Within r²SCAN with a full core hole, an O atom (neighbours In at 2.14 Å (which has 5 O), In at 2.14 Å (5 O), In at 2.15 Å (5 O), In at 2.23 Å (5 O)) in amorphous In2O3 (defect-free, quenched sample 4, 1 eV broadening, energy scale calibrated to ZnO's measured peak) (remark: such values missed their lab check; a learned potential made the glass) is found to have an O K-edge absorption onset at a cross section of 0.25 Mb of 531.51 eV, an absorption-weighted mean photon energy ⟨E⟩ at the O K edge from 528 to 548 eV of 538.54 eV, an O K-edge NEXAFS peak position (1st of 2) of 533.2 eV and an O K-edge absorption peak energy (2nd of 2 peaks) of 538.8 eV. Within DFT-LDA, wz-Al<sub>0.67</sub>Sc<sub>0.33</sub>N with a cation-site La concentration of 8.33% ((0001) layer biaxially strained by +1%, one quasi-random Al<sub>28</sub>Sc<sub>16</sub>La<sub>4</sub>N<sub>48</sub> structure, one polar domain) (remark: not checked against measurements) is found to have a piezoelectric coefficient e<sub>33</sub> of 2.92 C/m2, a piezoelectric coefficient e<sub>31</sub> of -0.69 C/m2, a piezoelectric coefficient e<sub>15</sub> of -0.39 C/m2 and an effective thin-film piezoelectric coefficient e<sub>31</sub>,f of -2.72 C/m2. An O atom (of a hydroxyl; neighbours Ga at 1.96 Å (which has 5 O), In at 2.26 Å (6 O); H at 0.993 Å; 0.99 Å from the defect) at interstitial H (charge -1; as a hydroxyl; nearest metals Ga at 2.6 Å, In at 2.7 Å, In at 2.8 Å, In at 2.9 Å and Zn at 2.9 Å) in amorphous In-Ga-Zn oxide (In:Ga:Zn = 1:4:1) was studied in HSE06 on r²SCAN geometries (remark: such values missed their lab check; a learned potential made the glass; metals trap two of the electrons, and in HSE06 such forms are almost never as stable as charge +1; includes a lasting rearrangement of the glass), where its ¹⁷O quadrupolar coupling constant C_Q equals -4.63 MHz and its asymmetry η<sub>Q</sub> of the quadrupole coupling tensor equals 0.32. Within r²SCAN-D4/SMD//B3LYP-D4 with no outer waters, [Ta(C<sub>2</sub>H<sub>3</sub>O<sub>2</sub>)(OH)<sub>4</sub>(H<sub>2</sub>O)](aq) + C<sub>2</sub>H<sub>4</sub>O<sub>2</sub> ⇌ [Ta(C<sub>2</sub>H<sub>3</sub>O<sub>2</sub>)<sub>2</sub>(OH)<sub>3</sub>](aq) + 2 H<sub>2</sub>O (ligand, in any protonation state: acetate) (remark: not checked against measurements, and ωB97M-V/SMD's mean absolute error on binding constants is 8.1 log units) is found to have a log K at 25 °C of 0.3. the silyl-transfer reaction MoOCl<sub>3</sub> + SiH<sub>4</sub> → MoO(SiH<sub>3</sub>)Cl<sub>2</sub> + HCl in the gas phase was studied in PBE0-D3(BJ)//ωB97X-D3(BJ) (remark: not checked against measurements), where its ΔH‡(298 K) relative to separated reactants on the doublet surface equals 87.1 kJ mol⁻¹. A Ga atom (bonded to 4 O; 2.33 Å from the defect) at interstitial H (charge +1; as a hydroxyl; nearest metals Ga at 2.3 Å, Zn at 2.5 Å, Zn at 2.5 Å, In at 2.6 Å and Zn at 2.7 Å) in amorphous InGaZnO<sub>4</sub> (a-InGaZnO<sub>4</sub>) was studied in r2SCAN meta-GGA (remark: not checked against measurements; a learned potential made the glass; without the cell's charged background, about 0.2 eV higher per unit of positive charge; with the core hole its sign may differ), where its initial-state Ga 1s core-level binding energy shift relative to the Ga average in the defect-free film equals 0.16 eV and its Ga 1s BE shift (initial state only, same atom, defective minus pristine) equals 0.15 eV. An O atom (bonded to 1 In, 1 Ga and 2 Zn at 1.90 to 2.38 Å) in amorphous In-Ga-Zn-O (In:Ga:Zn = 2:1:3) (defect-free, melt-quenched sample 2) was studied in r²SCAN with semicore states (remark: such values missed their lab check; a learned potential made the glass), where its ¹⁷O quadrupolar coupling constant C_Q equals -2.93 MHz. An O atom (bonded to 1 Si at 1.67 Å and 2 Zr at 2.18 Å; 0.6 Å into the amorphous Hf0.5Zr0.5O2 from the interface) in a stack of amorphous Hf0.5Zr0.5O2 on amorphous SiO2 was studied in r²SCAN ΔSCF on HSE06 geometries (remark: atoms' shifts narrowly missed their lab check; one small model of the interface), where its O 1s XPS peak shift towards higher binding energy from the average position inside the amorphous Hf<sub>0.5</sub>Zr<sub>0.5</sub>O<sub>2</sub> equals 1.35 eV. The reaction O-Zr(NMe2)3* + H2O → O-Zr(NMe2)2(OH)* + HNMe2 (co-reactant's ligand exchange; following O-H* + Zr(NMe2)4 → O-Zr(NMe2)3* + HNMe2; the grafted Zr is bonded to one O and one OH of the surface) on α-cristobalite SiO2(101) with 4.9 single silanols per nm² (1.63 nm² cell) was studied in RPBE//r²SCAN+rVV10 (remark: not checked against measurements; includes a rearrangement after desorption; other bonds change too; the starting surface has a lower form), where its ΔE<sub>des</sub> of the gaseous product equals -0.46 eV. Within r2SCAN meta-GGA, H on an interstitial site at the (211) twin boundary in C11b-structured MoSi<sub>2</sub> (solute concentration at the boundary of 1 atom/0.85 nm²) (remark: not checked against measurements) is found to have a solute-induced change in the work of separation per solute atom in the Rice-Wang model, solute staying where cleavage leaves it (negative = embrittling) of -1.02 eV, a change in ideal work of separation per area, solute remaining where cleavage leaves it of -0.19 J/m2 and an E<sub>seg</sub>^FS of an interstitial solute from bulk MoSi<sub>2</sub>, solute kept at its as-cleaved position (negative = bound) of -1.74 eV. Ti on Al's site in wurtzite AlN [P63mc] (charge +1, atom: Al with 4 N at 1.88 to 1.92 Å, 3.1 Å from the defect) was studied in r²SCAN ΔSCF (remark: such values missed their lab check, which had only other elements), where its Al 2p core-electron binding energy shift (ΔCEBE) relative to the pristine lattice equals 0.56 eV, its initial-state term of ΔE<sub>B</sub>(Al 2p) (defective minus perfect crystal) equals 0.60 eV and its final-state contribution to the Al 2p core-level shift relative to the perfect crystal equals -0.04 eV. an isolated pair of neutral K and Ca atoms (lowest electronic state found) was studied in scalar-relativistic r²SCAN, where its E(next) − E(lowest) for the electron configurations found at R = 0.25 Å equals 0.20 eV, its E(next) − E(lowest) for the electron configurations found at R = 0.3 Å equals 0.89 eV, its E(next) − E(lowest) for the electron configurations found at R = 0.35 Å equals 0.86 eV, its E(next) − E(lowest) for the electron configurations found at R = 0.4 Å equals 0.27 eV, its E(next) − E(lowest) for the electron configurations found at R = 0.45 Å equals 0.47 eV and its E(next) − E(lowest) for the electron configurations found at R = 0.7 Å equals 0.26 eV. Within r²SCAN+rVV10, the reaction HfCl4 → HfCl3* + Cl* at a full inhibitor layer of ethanol (bound by EtOH → C2H5O* + ½ H2; 4.7 per nm²), less one molecule per cell, on bare Cu(111) (1.48 nm² cell) (remark: not checked against measurements; the inhibitors move aside, over an unknown barrier) is found to have a TS energy relative to separated reactants of -2.12 eV, a transition-state energy difference between the inhibited and uninhibited surfaces (inhibited − uninhibited, each at its best site) of -1.01 eV and a final-state energy with products adsorbed, relative to reactants at infinite separation of -2.28 eV. Within transition-state theory with Eckart tunneling on ωB97M-V//ωB97X-D3(BJ), the gas-phase oxidative addition of HI to Pt(CH<sub>2</sub>CHCH<sub>2</sub>)<sub>2</sub> to form PtH(CH<sub>2</sub>CHCH<sub>2</sub>)<sub>2</sub>I (remark: this method missed its lab check on rates; may be far slower at low pressure) is found to have a log₁₀ reaction probability per collision (100 °C, high-pressure limit) of -8.1, a log₁₀ reaction probability per collision (200 °C, high-pressure limit) of -7.3, a log₁₀ reaction probability per collision (300 °C, high-pressure limit) of -6.7 and a log₁₀ reaction probability per collision (400 °C, high-pressure limit) of -6.2. The etch step *Hf + *OH + HCl(g) → *Hf-Cl + H2O(g) (HCl turning OH into H2O) on hydroxylated monoclinic HfO<sub>2</sub>(-111) with 2.3 terminal OH, 2.3 bridging OH and 2.3 H<sub>2</sub>O per nm² (1.31 nm^2 surface supercell) was studied in r²SCAN+rVV10 (remark: not checked against measurements; no saddle was found), where its E<sub>a</sub> from the initial state of the path equals 0.00 eV and its maximum energy climb along the path through desorption, from any state to a later one equals 1.17 eV. Within rev-vdW-DF2, the band of the twist of CH2 bonded to C and N (one mode per cell) at the reacting site after the step Si-H* + Hf(NEtMe)4 → Si-NEtMe* + HfH(NEtMe)3 on H-passivated Si(100)-2×1 surface made up of H–Si–Si–H dimers (supercell cross-section 1.2 nm²) (remark: the product may have lower forms) is found to have a wave number (harmonic) of 1295 cm-1.